Calculated properties

## Si dangling bond (backed by three O) with added S near the interface of SiO2 on Si0.75Ge0.25(001) strained to Si, distance from interface 2 into the amorphous SiO2: 3.6 Å
r2SCAN results
remark: one site in one model; one charge is only metastable; a lower structure may be missing; the same calculation in HSE06 missed its lab check
ε(0/-1) − E_VBM, Si0.75Ge0.25: -0.18 eV